With r2SCAN, we obtain for MnFe3Ge2O8 [R3m] a calculated E_g (direct) of 0.91 eV.
With r²SCAN+rVV10, we obtain for La₂(CN₂)₃ [C2/m] a calculated E_g (direct) of 3.02 eV.